DFT results

Calculations on triclinic CuNiF$_5$ in P$\bar{1}$, triclinic with r2SCAN+U yield a slope of E$_g$ versus pressure of -63.4 meV/GPa, a theoretical dE_g/d ln V of 2.63 eV, a theoretical V(∂E$_g$^dir/∂V) of 2.63 eV, a normalized volume derivative of the magnetic moment, (V/M)(dM/dV) of 0.03 and a bulk modulus of 41.4 GPa.